Calculated properties

r2SCAN meta-GGA gives a tungsten interstitial in HfZrO₄ (P1̄, no. 2) (an ordered alloy) (remark: the spin is unsure; a lower state may be missing) a unpaired electrons (charge -2) of 0.0.
r2SCAN meta-GGA gives interstitial N in WO3 (P21/c) (remark: the spin is unsure; a lower state may be missing) a unpaired electrons (charge +5) of 0.0.
r2SCAN meta-GGA gives interstitial W in ZrSiO4 (I41/amd) (remark: the spin is unsure; a lower state may be missing) a unpaired electrons (charge +4) of 0.0.
r2SCAN meta-GGA gives a tantalum interstitial in monoclinic ZrO₂ (remark: the spin is unsure; a lower state may be missing) a unpaired electrons (charge -1) of 0.0 and a local moment on the Ta atom (charge 0, in its PAW sphere) of 0.27 μB.
r2SCAN meta-GGA predicts that a calcium substitutional on yttrium in rhombohedral YOF (R3̄m, no. 166) has a unpaired electrons (charge +2) of 1, a unpaired electrons (charge 0) of 1, a unpaired electrons (charge -1) of 0.0 and a local moment on the Ca atom (charge +2, in its PAW sphere) of 0.00 μB.
r2SCAN meta-GGA predicts that a scandium substitutional on aluminum in rhombohedral AlF₃ has a unpaired electrons (charge 0) of 0.0, a unpaired electrons (charge -1) of 1 and a local moment on the Sc atom (charge -1, in its PAW sphere) of 0.80 μB.
r2SCAN meta-GGA gives a nickel interstitial in cubic Ga₃AlP₄ (P4̄3m, no. 215) (an ordered alloy) (remark: a lower state may be missing) a unpaired electrons (charge +1) of 1, a unpaired electrons (charge 0) of 0.0 and a local moment on the Ni atom (charge +1, in its PAW sphere) of 0.61 μB.
r2SCAN meta-GGA predicts that a gallium substitutional on tantalum in Aurivillius-phase SrBi₂Ta₂O₉ (Cmc2₁, no. 36) has a unpaired electrons (charge +1) of 1 and a unpaired electrons (charge -2) of 0.0.
r2SCAN meta-GGA predicts that a calcium substitutional on gallium in luzonite Ga₃AlAs₄ (an ordered alloy) has a unpaired electrons (charge 0) of 1, a unpaired electrons (charge -1) of 0.0 and a local moment on the Ca atom (charge 0, in its PAW sphere) of 0.03 μB.
r²SCAN+rVV10 predicts that a gold interstitial in rhombohedral MoS₂ (remark: a lower state may be missing; the spin is unsure) has a unpaired electrons (charge +1) of 0.0, a unpaired electrons (charge 0) of 1 and a local moment on the Au atom (charge 0, in its PAW sphere) of 0.08 μB.
r²SCAN+rVV10 gives an indium substitutional on cadmium in cubic Mg₃CdTe₄ (P4̄3m, no. 215) (an ordered alloy) a unpaired electrons (charge +1) of 0.0, a unpaired electrons (charge 0) of 1 and a unpaired electrons (charge -1) of 0.0.
r2SCAN meta-GGA predicts that an arsenic interstitial in zincblende ZnS (remark: the spin is unsure; a lower state may be missing) has a unpaired electrons (charge +2) of 1, a unpaired electrons (charge +1) of 0.0, a unpaired electrons (charge 0) of 1, a unpaired electrons (charge -1) of 0.0 and a local moment on the As atom (charge +2, in its PAW sphere) of 0.26 μB.
r2SCAN meta-GGA gives a silver substitutional on zinc in cubic MgZn₇Se₈ (F4̄3m, no. 216) (an ordered alloy, on the 4b site with 4 Se neighbours at a mean 2.47 Å) a unpaired electrons (charge 0) of 1 and a unpaired electrons (charge -1) of 0.0.
r2SCAN meta-GGA predicts that a strontium substitutional on tantalum in orthorhombic Ta₃N₅ (Cmcm, no. 63) (on the 4c site with 6 N neighbours at a mean 2.08 Å) has a unpaired electrons (charge +1) of 0.0, a unpaired electrons (charge 0) of 1, a unpaired electrons (charge -1) of 0.0 and a unpaired electrons (charge -3) of 0.0.
r2SCAN meta-GGA predicts that a manganese interstitial in ferroelectric orthorhombic HfO₂ (remark: a lower state may be missing) has a unpaired electrons (charge +4) of 3, a unpaired electrons (charge +3) of 2, a unpaired electrons (charge +2) of 1, a unpaired electrons (charge -1) of 0.0, a unpaired electrons (charge -2) of 1 and a unpaired electrons (charge -3) of 0.0.
r²SCAN+rVV10 predicts that a chromium interstitial in 2H-MoSe₂ (remark: a lower state may be missing) has a unpaired electrons (charge +2) of 4, a unpaired electrons (charge +1) of 5, a local moment on the Cr atom (charge +2, in its PAW sphere) of 3.33 μB and a local moment on the Cr atom (charge +1, in its PAW sphere) of 3.64 μB.